Calculated properties

Sm2Ti2O7 (space group Fd-3m) was studied in r2SCAN, harmonic, where its lowest optical phonon frequency ω_opt(Γ) in r2SCAN (< 0 if imaginary) equals -36 1/cm, its r2SCAN maximum zone-center phonon frequency without the nonanalytic correction equals 757 1/cm, its r2SCAN minimum phonon frequency ω_min over cell-doubling modes (< 0 if imaginary) equals -33 1/cm, its r2SCAN most negative phonon frequency (0 if no imaginary modes) equals -36 1/cm and its maximum phonon energy ħω_max (r²SCAN) equals 784 1/cm. The (111) surface of Ta4CN (space group C2/m) was studied in r²SCAN, where its surface energy γ equals 2.30 J m⁻². HfMoSi (space group Pnma, orthorhombic) was studied in r2SCAN, for the best-conducting or the mean polarisation (remark: above a zero of ε1 at 1.14 eV that is too damped to count), where its lowest plasmon energy (best-conducting or mean polarization) equals 20.21 eV. Within r²SCAN, Sc2GeSe (space group R-3m) is found to have a G of 50 GPa and a Young's modulus of 125 GPa. BeCdSi2As4 (space group I-4) was studied in r2SCANh, where its average volume per atom equals 21.3 Å^3/atom. Hg4TeSe2S (space group I-42m) was studied in r2SCAN+rVV10, where its spectral width of the hyperbolic region equals 0.00 eV, its chroma equals 5, its L* colour parameter equals 66, its red–green coordinate a* equals -3, its b* equals 4.2 and its solar absorptance αs (flat surface) equals 68 %. Within r²SCAN, the (132) surface of Hf3MoZn2 (space group Cmmm) is found to have a surface energy γ of 2.03 J m⁻². Cd3BeS4 (space group I-42m) was studied in r2SCAN, quasi-harmonic to first order, where its mean linear thermal expansion coefficient at 300 K from r2SCAN equals 6.0 ppm/K, its average linear thermal expansion coefficient from 300 to 1000 K calculated with r2SCAN equals 7.1 ppm/K, its Grüneisen γ (300 K, r²SCAN) equals 0.73 and its constant-volume thermal pressure coefficient at 300 K from the r2SCAN functional equals 1.21 MPa/K. MnSbSe₂Cl (space group C2/m, monoclinic) was studied in r²SCAN, where its average volume per atom equals 25.4 Å^3/atom. Within r²SCAN, Ca₄Ti₃SnSi₄O₂₀ (space group P1̄, triclinic) is found to have a phononic thermal conductivity κph parallel to the crystallographic a axis at 300 K from the BTE at the r2SCAN level of 2.36 W/(m K), a BTE-calculated b-direction phonon thermal conductivity κph at 300 K in r2SCAN of 2.60 W/(m K), a phonon thermal conductivity along the c axis at 300 K from r2SCAN Boltzmann transport calculations of 2.24 W/(m K), a phonon mean free path at 50% cumulative lattice thermal conductivity at 300 K (BTE, r2SCAN) of 4.0 nm, a directionally averaged lattice thermal conductivity κl at 300 K for a monoisotopic composition (Peierls–Boltzmann equation, r2SCAN) of 2.36 W/(m K) and a four-phonon scattering fraction for heat-carrying modes at 300 K from the Boltzmann transport equation with r2SCAN of 15.0 %. Sr₁₀Sb₄O₃ (space group I4/mmm, tetragonal) was studied in r2SCAN+rVV10, where its incompressibility equals 47 GPa. A (201)-oriented surface of Y₄C₅ (space group Pbam, orthorhombic) was studied in r²SCAN, where its vacuum work function equals 2.43 eV. Ta₂VSe₆ (space group C2/m, monoclinic) (share: 15) was studied in HSE06 with 15% exact exchange, where its HSE06 gap at a Fock exchange fraction of 15% equals 0.13 eV. Cr₄SiS₈ (space group F4̄3m, cubic) was studied in r²SCAN, where its maximum local magnetic moment equals 2.58 μ_B, its magnetic polarization J equals 0.00 T and its ferromagnetic stabilization energy relative to the lowest competing magnetic order equals -15 meV per magnetic atom. Within r²SCAN, perovskite-type PrRh₃B is found to have an enthalpy of formation of -0.71 eV per atom. Within r²SCAN, Nb₃Cu (space group P4/nmm, tetragonal) is found to have an enthalpy of formation of 0.03 eV per atom. CrPt₆Al (space group P4/mmm, tetragonal) was studied in r²SCAN, where its average volume per atom equals 14.8 Å^3/atom. Within r²SCAN, a (112̄)-oriented surface of Nb₂NiAs (space group P2₁/m, monoclinic) (spin polarisation off) is found to have a surface energy γ of 1.77 J m⁻². Measurements on FeP4 (monoclinic, P21/c) find a band gap of 0.32 eV (300 K, thermal gap, twice the resistivity activation energy, resistivity vs temperature). Within HSE, FeP4 (space group C2221) is found to have a theoretical band gap of 1.85 eV. Ti₄ZnBi₂ (space group I4/mcm, tetragonal) was studied in r²SCAN, where its maximum local magnetic moment equals 0.94 μ_B, its magnetic polarization J equals 0.41 T, its magnitude of the spin polarisation P at the Fermi energy equals 22 % and its ferromagnetic stabilization energy relative to the lowest competing magnetic order equals 14 meV per magnetic atom. Within r²SCAN, a (100)-oriented surface of Ba₂AsCl (space group I4₁/amd, tetragonal) is found to have a surface energy γ of 0.34 J m⁻². Within r2SCAN0, alpha-Zn₃V₂O₈ is found to have a magnetic moment of 0.00 Bohr magnetons per atom. ScTi₄N₅ (space group R3̄m, rhombohedral) was studied in r²SCAN, where its crystal density equals 5.20 g/cm^3, its E_hull (compound itself excluded from the hull) equals 3 meV per atom, its cohesive energy of the solid equals 6.65 eV per atom and its density of states at the Fermi energy equals 0.38 per eV per atom. ErCr4Al8 (space group I4/mmm) was studied in r²SCAN, where its G equals 87 GPa and its Young's modulus equals 202 GPa.